Calculated properties

Q: What does HSE06 ΔSCF on r²SCAN+rVV10 geometries give for a C atom (bonded to 3 H and O) of intact adsorbed SiMe3(OMe) on monoclinic HfO2(-111) hydroxylated to 2.3 bridged and 2.3 terminal OH groups/nm² (coverage 0.76 per nm²) (remark: not checked against measurements; at best metastable, as a reacted form is lower)?
A: The core-level C 1s binding-energy shift (relative to C bonded to 3 H and O in gaseous SiMe3(OMe)) is -0.27 eV.

Task: estimate the HSE06 (partly with r²SCAN force constants) + T-matrix and Boltzmann transport result for interstitial N in 3C-SiC [F-43m] (neutral, 1 unpaired electron, 1e20 defects/cm³, 300 K, relaxation-time approximation) (remark: the same calculation in r2SCAN missed its lab check; leaves out scattering by the defect's spin or reorientation; may not be converged in the phonon mesh; from a small supercell, whose images affect the defect strongly).
Answer: phonon frequency (below which 50% of the heat is carried) 2.6 THz and phonon mean free path (below which 50% of the heat is carried) 2100 nm

Q: What does HSE06 on r²SCAN geometries give for zinc-blende SiC (3C, F-43m) with 6.25% As substitution on the Si sublattice (3.0×10²¹ dopants/cm³) (periodic array of neutral dopants, at the undoped r2SCAN lattice, no spin-orbit coupling) (remark: not checked against measurements)?
A: The Fermi level above the conduction band edge (undoped host with as many electrons in jellium) is 1.017 eV.

Task: estimate the r2SCAN meta-GGA result for an O atom (bonded to 1 In and 2 Ga; 2.80 Å from the defect) at an O vacancy holding two H (charge +2; as one H on metal and a hydroxyl; the missing O was bonded to 2 In, 1 Ga and 1 Zn; nearest metals Ga at 1.8 Å, In at 2.2 Å, Zn at 2.5 Å, In at 2.5 Å and In at 3.6 Å) in non-crystalline In–Ga–Zn oxide with [In]:[Ga]:[Zn] = 2:3:1 (remark: such values missed their lab check; a learned potential made the glass).
Answer: quadrupole coupling C_Q of ¹⁷O 4.91 MHz and field-gradient asymmetry η 0.40

Task: estimate the r²SCAN+rVV10 result for MoCl5 adsorbed on clean Ir(111) (1.02 nm² cell).
Answer: shortest distance from the molecule's Mo to the surface's Ir 2.50 Å, shortest distance from the molecule's Cl to the surface's Ir 2.39 Å, elongation of the molecule's most stretched Mo-Cl bond on adsorption 15 % and net Bader charge of the adsorbed molecule -0.53 e

Q: What does PBE0-D3(BJ)//ωB97X-D3(BJ) give for gas-phase OH⁺ formation via e⁻ + BO(OH) → BO + OH⁺ + 2e⁻ (remark: not checked against measurements)?
A: The thermochemical threshold energy at 0 K is 19.01 eV.

Q: What does scalar-relativistic r²SCAN give for a neutral Cl atom interacting with a neutral Co atom in vacuum (lowest electronic state found)?
A: The highest occupied orbital energy (1.1 Å apart) is -5.51 eV, the highest occupied orbital energy (1.2 Å apart) is -5.46 eV, the highest occupied orbital energy (1.3 Å apart) is -4.85 eV, the highest occupied orbital energy (1.4 Å apart) is -4.46 eV, the highest occupied orbital energy (1.5 Å apart) is -4.76 eV and the highest occupied orbital energy (1.6 Å apart) is -4.73 eV.

Task: estimate the PBE0-D3(BJ)//ωB97X-D3(BJ) result for the gas-phase ion-pair formation e⁻ + HfCl2(NH2)2 → HfCl(NH2)2⁺ + Cl⁻ + e⁻ (remark: not checked against measurements).
Answer: thermochemical threshold energy at 0 K 8.22 eV

Q: What does DD-RSH-CAM give for tin replacing dysprosium in Dy2O3 [No. 206] (on the 8a site with 6 O neighbours at a mean 2.28 Å) (remark: this method missed its lab check)?
A: The highest stable charge is 1 e and the lowest stable charge is -1 e.

Task: estimate the HSE06 (relaxed in HSE06) result for V_O defect in amorphous InGaZnO4 with a low density of 5.24 g/cm³ (mean over sites) (remark: a learned potential made the glass; not checked against measurements).
Answer: lowest single-hop barrier (charge +2, the vacancy moves) 0.71 eV

Task: estimate the transition-state theory with Eckart tunneling on PBE0-D3(BJ)//ωB97X-D3(BJ) result for the gas-phase reaction Hf(CH3)2Cp2 + Si(NH2)4 → Hf(NHSi(NH2)3)(CH3)2Cp + CpH (second reactant: a molecular model of an amino group; surface modeled: silicon nitride) (remark: not checked against measurements; another of the model's groups binds in the highest saddle, which may lie too low).
Answer: log10 of the rate constant in cm³ molecule⁻¹ s⁻¹ (100 °C, high-pressure limit) -26.9, log10 of the rate constant in cm³ molecule⁻¹ s⁻¹ (200 °C, high-pressure limit) -24.8, log10 of the rate constant in cm³ molecule⁻¹ s⁻¹ (300 °C, high-pressure limit) -23.3 and log10 of the rate constant in cm³ molecule⁻¹ s⁻¹ (400 °C, high-pressure limit) -22.2

Q: What does HSE06 hybrid DFT give for polar orthorhombic (Pca21) Hf0.75Zr0.25O2 with Ba on 3.12% of the cation sites and compensating vacancies on 1.56% of the O sites (stress-free, one quasi-random Hf23Zr8BaO63 cell, single domain, axis 1 the long one and 3 along the polarization as counted from fluorite) (remark: not checked against measurements)?
A: The elastic constant C44 is 93 GPa, the elastic constant C55 is 82 GPa and the elastic constant C66 is 118 GPa.

Q: What does LAK on r²SCAN geometries give for Ge:B (Fd-3m, [B] = 2.0×10²⁰ cm⁻³, 0.463% of Ge sites) (periodic array of neutral dopants, at the undoped r2SCAN lattice, no spin-orbit coupling, conduction band edge taken at L) (remark: the same calculation in HSE06 missed its lab check)?
A: The computed change in the band gap on doping (between the host-like band edges) is -0.011 eV.

Task: estimate the r2SCAN meta-GGA result for carbon replacing oxygen in alpha-Ga2O3 [No. 167] (remark: the spin is unsure).
Answer: local moment on the C atom (charge -1, in its PAW sphere) 0.38 μB

Q: What does r²SCAN+rVV10 give for an F atom (bonded to C) of intact adsorbed CH2F2 on Al2O3 (amorphous, 7.2 surface OH per nm²) (coverage 0.90 per nm²) (remark: one small patch, and a learned potential made the glass; the surface is metastable, as it has a lower form)?
A: The bond length F-C is 1.35 Å and the height above the adsorbate-free surface's top heavy atom is 1.2 Å.

Task: estimate the ωB97M-V//ωB97X-D3(BJ) result for gaseous TaF2Cl2 (name: dichlorodifluorotantalum).
Answer: Ta 5d share of the orbital emptied by vertical ionization 64 %, Cl 3p share of the orbital emptied by vertical ionization 15 %, Ta 6s share of the orbital emptied by vertical ionization 10 %, F 2p share of the orbital emptied by vertical ionization 6 %, share of the orbital emptied by vertical ionization that lies outside the free atoms' occupied shells 6 % and root-mean-square radius of the orbital emptied by vertical ionization 1.6 Å

Task: estimate the HSE06 on r²SCAN geometries result for an O atom (bonded to 2 In and 1 Ga; 2.42 Å from the defect) at interstitial H (charge -1; as a hydroxyl; nearest metals Ga at 2.5 Å, In at 2.6 Å, In at 2.9 Å, Ga at 3.0 Å and In at 3.1 Å) in amorphous oxide of In and Ga in the atomic ratio 3:1 (remark: such values missed their lab check; a learned potential made the glass; metals trap two of the electrons, and in HSE06 such forms are almost never as stable as charge +1).
Answer: quadrupole coupling C_Q of ¹⁷O 4.72 MHz

Task: estimate the DFT (PBEsol) result for the band of the twist of SiH2 bonded to two Ge (one mode per cell) at the reacting site before the step Cl* + H* → HCl(g) (with both atoms from the first of two neighbouring top atoms that aren't dimerised (SiH-Cl and SiH-H); each site atom also has an outer H) on otherwise H-covered Ge(001)-2×1, with its top layer of Si (2.6 nm² cell).
Answer: harmonic wavenumber 572 cm-1

Q: What does harmonic transition-state theory on RPBE//rev-vdW-DF2 give for the reaction Mo(NH2)Br* → Mo(NH)Br* + H* on Mo/N-terminated β-Mo2N(001) (remark: the program warned about an electronic state)?
A: The log10 of the forward rate constant in s⁻¹ (200 °C) is 1.6, the log10 of the forward rate constant in s⁻¹ (300 °C) is 3.7 and the log10 of the forward rate constant in s⁻¹ (400 °C) is 5.1.

Task: estimate the PBEsol + non-self-consistent spin-orbit coupling on rescaled r²SCAN geometries result for a free-standing (100) nanofilm (thickness 0.69 nm) of ZrN [No. 225] (3 atomic layers, 300 K, current along [001]) (remark: not checked against measurements).
Answer: ballistic conductance per width 8.20 G₀/nm, ballistic conductance per cross-sectional area 0.930 ×10¹⁵ S/m², ratio to the bulk's ballistic conductance per area 0.884 and ratio to the bulk's conductivity (at the same constant relaxation time) 0.772

Q: What does RPBE on r²SCAN+rVV10 geometries give for a wurtzite AlN(0001) thin-film capacitor with its top and bottom W(111) electrodes shorted together (8 cation planes thick, bcc W strained to fit the film, abrupt single-domain model) (remark: the same calculation in HSE06 missed its lab check)?
A: The electron barrier (interface that the polarization points away from) is 2.36 eV, the electron barrier (interface that the polarization points toward) is 2.18 eV, the hole barrier (interface that the polarization points away from) is 1.97 eV and the hole barrier (interface that the polarization points toward) is 2.16 eV.

Task: estimate the rev-vdW-DF2 result for solid Hf(C5H4Me)2Cl2 (molecular crystal, space group Pnma, 4 formula units per primitive cell) (remark: this method missed its lab check on differences between like compounds; this functional's sublimation energies depend on the pseudopotentials).
Answer: static sublimation energy (no vibrations) 122.7 kJ/mol, sublimation enthalpy at 298 K 117.5 kJ/mol, energy to separate the crystal into unrelaxed molecules 126.4 kJ/mol and energy change of a free molecule on relaxing from its shape in the crystal -3.7 kJ/mol

Q: What does HSE06 ΔSCF on r²SCAN+rVV10 geometries give for a surface O atom (bonded to H and Si, and to Zr of the adsorbate; donating an H bond to O; 0.1 Å below the adsorbate-free surface's top heavy atom) beside intact adsorbed ZrCl4 on α-cristobalite SiO2 (101) with silanol number α_OH = 4.9 nm⁻² (single silanols) (coverage 0.61 per nm²) (remark: its lab check passed, but had no case like this)?
A: The core-level O 1s binding energy (from the vacuum level of the adsorbate-free surface, calibrated to one measured line) is 539.22 eV and the core-level O 1s binding-energy shift (relative to the substrate's own line) is 1.27 eV.

Q: What does r²SCAN+rVV10 give for the anatase polymorph of TiO2 with substitution of 1 Ti by In and 1 O by Cl in every 8 formula units (lowest arrangement found, stress-free, space group P1) (remark: not checked against measurements; functionals give different forms of the anatase cell)?
A: The mean bond length of In is 2.084 Å, the effective coordination number of In is 4.3, the mean bond length of Ti is 1.906 Å and the effective coordination number of Ti is 4.9.

Task: estimate the LAK on r²SCAN geometries result for an O atom (bonded to 1 In and 3 Zn; 3.12 Å from the defect) (the higher in coupling of 2 such) at an O vacancy (charge 0; the missing O was bonded to 3 In; nearest metals In at 1.8 Å, In at 1.9 Å, In at 2.3 Å, Zn at 3.1 Å and Zn at 3.2 Å) in amorphous oxide of In and Zn in the atomic ratio 1:5 (remark: such values missed their lab check; a learned potential made the glass; the sign means little, as η is near 1).
Answer: quadrupole coupling C_Q of ¹⁷O 2.36 MHz

Q: What does r²SCAN + dilute-defect thermodynamics give for Hf2Si [I4/mcm] (0.2 at.% excess Si) (remark: this method missed its lab check on diffusion in compounds)?
A: The effective activation energy at 300 °C of diffusion by the Hf vacancy, formation plus migration (in the basal plane) is 5.08 eV.

Task: estimate the PBE0-D3(BJ)/SMD//B3LYP-D4 with 12 explicit outer waters result for the uptake of one H2O molecule by [Ti(C2H3O2)(OH)3(H2O)](aq) yielding [TiO(C2H3O2)(OH)2(H2O)2]⁻(aq) plus H⁺(aq) (ligand, in any protonation state: acetate) (remark: the same calculation in ωB97M-V/SMD missed its lab check; the method's mean absolute error on like measurements is 2.2 log units).
Answer: pKa at 25 °C 7.4

Task: estimate the r2SCAN meta-GGA result for substitutional F on the O site in amorphous Ga-Zn-O (Ga:Zn = 1:2) (at an O site originally bonded to Zn at 1.96 Å, Zn at 1.97 Å, Zn at 1.99 Å, Zn at 2.00 Å) (remark: a learned potential made the glass; not checked against measurements; one site in one model).
Answer: reaction energy of filling the O vacancy (negative if favourable) (from ½F2, charge 0 when empty and +1 when filled, Fermi level at the conduction band minimum) -4.52 eV and reaction energy of filling the O vacancy (negative if favourable) (from ½F2, charge +2 when empty and +1 when filled, Fermi level at the conduction band minimum) -4.90 eV

Q: What does harmonic transition-state theory on RPBE//rev-vdW-DF2 give for the bond-breaking step that turns adsorbed AlHI into adsorbed AlH plus iodine adatom on Al/Rh-terminated RhAl(110)?
A: The log10 of the backward rate constant in s⁻¹ (300 °C, per site at unit coverages) is 6.8.

Task: estimate the harmonic transition-state theory on optB88-vdW//rev-vdW-DF2 result for the reaction CNH* → CN* + H* on Ni-terminated δ-Ni2Si(100) (axes b < a < c) (remark: the same calculation in rev-vdW-DF2 missed its lab check on barriers).
Answer: log10 of the forward rate constant in s⁻¹ (200 °C) 4.9, log10 of the forward rate constant in s⁻¹ (300 °C) 6.3, log10 of the forward rate constant in s⁻¹ (400 °C) 7.4 and log10 of the backward rate constant in s⁻¹ (300 °C, per site at unit coverages) 4.1

Q: What does HSE06 hybrid DFT give for fluorine replacing nitrogen in wurtzite GaN [No. 186] (in its lowest form at each charge) (remark: not checked against measurements)?
A: The change in formation energy at a hydrostatic volume change of -1.5% (charge 0) is 106 meV, the change in formation energy at a hydrostatic volume change of +1.5% (charge 0) is -110 meV, the change in formation energy at -2% biaxial strain in the (001) plane (charge 0) is 14 meV, the change in formation energy at +2% biaxial strain in the (001) plane (charge 0) is -162 meV, the change in formation energy at -1% strain under uniaxial stress along [100] in the most favourable orientation (charge 0) is -72 meV and the change in formation energy at +1% strain under uniaxial stress along [100] in the most favourable orientation (charge 0) is -75 meV.

Q: What does RPBE//rev-vdW-DF2 give for the reaction TiF2* + H* → TiF* + HF* on Si/Ti-terminated Ti5Si3(0001) (remark: this method puts whole depositions too far uphill; its magnetic state may differ from rev-vdW-DF2's; the program warned about an electronic state)?
A: The reaction energy (each species adsorbed separately) is 2.85 eV.